{"compound": "ordered CdS0.5Te0.5", "space_group": "P3m1", "method": "Stillinger-Weber (force field)", "volume [Å³/atom]": 29.1}